DFT results

Task: estimate the ωB97X-D3(BJ) result for the gas-phase abstraction TS connecting the reactants WO2Cl2 + SiCl3 to the products WO2Cl + SiCl4 (doublet path).
Answer: W-Cl distance (breaking bond) 2.47 Å, W-Cl Mayer bond order (breaking bond) 0.54, Si-Cl distance (forming bond) 2.28 Å and Si-Cl Mayer bond order (forming bond) 0.72

Task: estimate the RPBE ΔSCF on r²SCAN+rVV10 geometries result for a surface Co atom (bonded to 9 Co, and to O of the adsorbate; 0.1 Å above the adsorbate-free surface's top heavy atom; one of 2 alike) beside intact adsorbed EtCOOH on bare Co(0001) surface (coverage 1.19 per nm²) (remark: its lab check passed, but had no case like this; its calibration, in a metal, may not carry over; about the mean of a spin-split line).
Answer: core-level Co 2p3/2 binding energy (from the Fermi level, calibrated to one measured line) 778.04 eV

Q: What does r2SCAN give for a pair made of Si incorporated on the Ga sublattice and a Ga monovacancy (Si_{Ga}–V_{Ga}) in GaP (gallium phosphide) (charge -2, Cs symmetry, local vibrational mode: the 4th highest of 4, mostly of atoms other than the defect's Si, in a phonon gap)?
A: The share of the mode's kinetic energy (on a P 2.23 Å from the defect's Si) is 0.23, the share of the mode's kinetic energy (on a nearby P, the higher in share of 2 such) is 0.14, the share of the mode's kinetic energy (on a nearby P, the lower in share of 2 such) is 0.07, the share of the mode's kinetic energy (on a nearby Ga) is 0.06, the share of the mode's kinetic energy (on a P 2.31 Å from the defect's Si, the higher in share of 2 such) is 0.03 and the share of the mode's kinetic energy (on a P 2.31 Å from the defect's Si, the lower in share of 2 such) is 0.03.

Task: estimate the harmonic transition-state theory on rev-vdW-DF2 result for the reaction Al(CH3)* → Al* + CH3* on Al/Rh-terminated RhAl(110) precovered with 4.0 Cl per nm² (1.01 nm² cell) (remark: this method missed its lab check on clean surfaces' barriers; the layer rearranges into a higher form than its reference, and a lower one may exist; an adsorbed state may be short-lived; the barrier may be too high, as the path starts above the reactants' lowest state).
Answer: log10 of the backward rate constant in s⁻¹ (300 °C, per site at unit coverages) 9.8

Task: estimate the r²SCAN+rVV10 result for a single HCl molecule on freestanding single-layer h-BN with a 13-atom pore of the three rings around one B, its 9 edge atoms each terminated by one H (at the transition state for passing through).
Answer: Cl-H bond length in the molecule 1.287 Å, widening of the opening (mean in-plane move of the nearest atoms away from the guest) 0.01 Å, largest displacement of an atom of the sheet 0.34 Å, deformation energy of the sheet 0.03 eV and net spin moment 0.00 μB

Task: estimate the r²SCAN on r²SCAN+rVV10 geometries result for an O atom (bonded to C and Si) of intact adsorbed SiMe(OMe)3 on bare Cu(111) surface (coverage 1.14 per nm²) (remark: the hole is probably overscreened in this small cell; a charge-transfer final state, so the main line may lie higher).
Answer: Bader charge of O (with the core hole, counting its charge) -0.81 e and adsorbate's gain of Bader electrons with the core hole (which overstates the charge transfer) 0.43

Task: estimate the r2SCAN result for an O atom (neighbours Ga at 1.83 Å (which has 4 O), Ga at 1.85 Å (4 O); 3.94 Å from the defect) at an O vacancy holding one H (charge -1; as H on metal; the missing O was bonded to 3 Ga; nearest metals Ga at 1.4 Å, Ga at 1.7 Å, Ga at 2.1 Å, Ga at 3.1 Å and Ga at 3.5 Å) in amorphous Ga2O3 (remark: not checked against measurements; a learned potential made the glass; metals trap two of the electrons; without the cell's charged background, about 0.2 eV higher per unit of positive charge; with the core hole its sign may differ).
Answer: initial-state O 1s binding-energy shift (relative to its element's mean in the defect-free film) -0.38 eV and initial-state O 1s binding-energy shift (relative to the same atom without the defect) -0.51 eV

Q: What does r²SCAN+rVV10 give for the etch step (*Si)Si(OH)3 + HF(g) → *SiH + SiF(OH)3(g) (HF breaking the last Si-Si back bond; once the site has reacted with 2 H2O) on Si(110) with a monolayer of H (one on each outermost Si atom) (1.25 nm² cell) (remark: this method missed its lab check on barriers; may include the relief of strain in an etched pit)?
A: The reverse barrier (from the adsorbed products) is 4.29 eV.

Q: What does HSE06 give for a pair made of Al incorporated on the Zr sublattice and Hf incorporated on the Zr sublattice (Al_{Zr}–Hf_{Zr}) in m-zirconia (charge 0, spin 1/2, about C1 symmetry, nucleus: Hf with 7 O at 2.04 to 2.27 Å, part of the defect, 5.68 Å from the atom with the most spin) (remark: a lower, rearranged state exists)?
A: The net spin on the atom (in its Voronoi cell) is 0.000 electrons.

Q: What does HSE06 on r²SCAN geometries give for a Ga atom (bonded to 4 O; 3.51 Å from the defect) at an O vacancy with one H 4.2 Å away (charge -1; as H on metal; the missing O was bonded to 2 In, 1 Ga and 1 Zn; the metals nearest to the vacant site are In at 1.6 Å, In at 2.0 Å, Zn at 2.2 Å, Ga at 3.3 Å and Ga at 3.4 Å) in amorphous InGaZnO4 (a-InGaZnO4) (remark: such values missed their lab check; a learned potential made the glass; metals trap two of the electrons, and in HSE06 such forms are almost never as stable as charge +1)?
A: The quadrupole coupling C_Q of ⁷¹Ga is -11.5 MHz.

Task: estimate the r2SCAN result for Rh solute at the Σ19 (116)/[1-10] symmetrical tilt grain boundary of bcc Mo (substituting on the most open Mo site, one solute atom per 0.61 nm²) (remark: this method missed its lab check).
Answer: segregation energy from a substitutional site in bulk Mo (negative if bound) -0.69 eV

Task: estimate the LC-ωPBE-D3(BJ)/SMD//B3LYP-D4 result for the aqueous oxidation of the Si-Si bond of Si(NH2)3-SiH3 (a cluster model of silicon-rich nitride) by H2O2 (3 further explicit waters, etchant at 1 mol/L, multistep oxidation) (remark: this method missed its lab check).
Answer: Gibbs energy barrier at 25 °C (largest rise from the reactants or any minimum reached first) 63.0 kJ/mol and log10 of the Eyring rate per bond in s⁻¹ (25 °C, 1 mol/L of etchant) 1.8